DFT results

Task: estimate the r2SCAN result for a neutral missing In atom in IrZnIn (Pmmm).
Answer: change of the net moment by a vacancy 0.00 μB

Q: What does r2SCAN give for a neutral missing Sn atom in BaRhSn$_4$ (Cmcm)?
A: The change of the net moment by a vacancy is 0.00 μB.

Q: What does r2SCAN+rVV10 give for a neutral missing Te atom in Cd$_3$BeTe$_4$ (P$\bar{4}$3m)?
A: The change of the net moment by a vacancy is 0.00 μB.

Task: estimate the r2SCAN result for a neutral missing O atom in Pb$_3$CdNb$_2$O$_9$ (Cm).
Answer: change of the net moment by a vacancy 0.00 μB